Calculated properties

orthorhombic As1 Nb8 P7 in Cmm2; DFT-PBEsol; volume 15.8 Å³/atom
tetragonal Cu4 O4 Pb1 Sr1 in I-4m2; TM (remark: doubtful: the cell isn't fully relaxed); calculated band gap 1.42 eV